Computed values

formula  symmetry  functional  DOS within ~0.2 eV of EF [states/eV per atom]
La3ScBr3  Pm-3m  WC  1.358